1. bare α-Al2O3(1-102), recoil ejection of O from the surface, kick along the outward normal to the O atom, which has 3 O-Al bonds to the surface and is outermost, 1.22 nm² cell at 0 K: HSE06 on r2SCAN geometries (remark: not checked against measurements) single-point removal energy of neutral O with no geometry optimization 9.17 eV
2. elementary step CH$_{3}$N* + * → CH$_{2}$N* + H* on Ru(10$\bar{1}$1): optB88-vdW//rev-vdW-DF2 (remark: not checked against measurements) reaction energy relative to isolated adsorbed species, without coadsorbate interactions 0.09 eV
3. H$_{2}$O on free-standing single-layer h-BN, coverage 0.74 per nm², intact: RPA@PBEsol//r2SCAN+rVV10 (remark: not checked against measurements) adsorption energy (negative if bound) -0.09 eV
4. reaction Mo(EtCp)* + O* → Mo* + cyclo[C(CH2CH3)(O)CHCHCHCH]* on Mo(110): r2SCAN+rVV10//rev-vdW-DF2 (remark: this method puts whole depositions too far uphill) reaction energy relative to isolated adsorbed species, without coadsorbate interactions 1.65 eV